First-principles data

Formula  Space group  System  Method  Remark  Result  measured
SrNiMnZn  R3m, no. 160  -  LDA  -  average DOS within approximately ±0.2 eV of the Fermi level 0.972 states/eV per atom; mean magnitude of the group velocity on the Fermi surface 2.321 10⁵ m/s; spin polarization P close to the Fermi level -42.75 %; maximum local spin moment 2.787 μ_B  -
NbNiGe  P4/nmm, no. 129  -  TM  -  average DOS within approximately ±0.4 eV of the Fermi level 0.733 states/eV per atom  -
BaCa2Br6  P-31m, no. 162  uniaxial strain ∥ [0001]: +2.4%  LDA  -  energy relative to the unstrained structure 0.664 meV per atom; axial stress under uniaxial loading (tensile positive) 0.298 GPa  -
K3ClI2  P-3m1, no. 164  -  MACE-MPA-0 (machine-learned potential)  without LO-TO splitting  ω_max(Γ) 161 cm⁻¹  -
Ag2Se  P-3m1, no. 164  -  HSE  -  average DOS within approximately ±0.2 eV of the Fermi level 0.063 states/eV per atom  -
CsInSe2  C2/c, no. 15  -  PBEsol+D3(BJ)  -  calculated E_g 1.90 eV  CsInSe2 (phase not stated): band gap 2.81 eV
Sr2MgAlIn2  P1  -  vdW-DF3-opt2  -  volume 28.3 A^3/atom  -
Zr5Al  Cmmm, no. 65  -  r²SCAN  -  average DOS within approximately ±0.2 eV of the Fermi level 1.032 states/eV per atom  -